DFT results

In the lab, NaNbO3 (Pbcm) shows a band gap of 3.4 eV (photoconductivity). We ran HSE06 on NaNbO3 in Pna21 and found that its calculated energy band gap is 3.88 eV.

When RbKTiSe3 in Cmcm is calculated with r2SCAN+rVV10, the V/N is 34.5 Å³/atom.